Computed values

F-Si(100) surface (2×1, 1 F on each dimer atom), etch step F2(g) → F (on a further Si) + F (on a further Si and its neighbour Si), with the surface's Si-Si parted (the first reaction of F2 near the C-Si dimer bond of (*Si)2(*SiF)CF; C in place of the reacting Si atom), 1.18 nm² cell by r2SCAN+rVV10 (remark: so low a frequency is only rough) → lower bound on the magnitude of the TS imaginary frequency 120 cm^-1
a-SiO2 surface at a coverage of 4.1 F nm⁻², etch step (*O)2SiF2 + HF(g) + NH3(g) → (*O)SiF3 + *OH + NH3(g) (HF breaking the Si-O back bond, with NH3 as the proton's relay), at the Si that starts bonded to F at 1.56, F at 1.58, O at 1.60 and O at 1.61 Å, whose 1.61 Å bond breaks, 1.45 nm² cell by r2SCAN+rVV10 (remark: one patch of a glass that a learned potential made; one site of one small amorphous model; the saddle covers only a later part of the step; the surface is metastable, as it has a lower form; so low a frequency is only rough) → lower bound on the magnitude of the TS imaginary frequency 154 cm^-1